Calculated properties

At the ωB97M-V//ωB97X-D3(BJ) level, the gas-phase dissociative ionization e⁻ + SF5Br → SF5 + Br⁺ + 2 e⁻ (remark: not checked against measurements) shows a thermodynamic threshold energy at 0 K of 13.53 eV.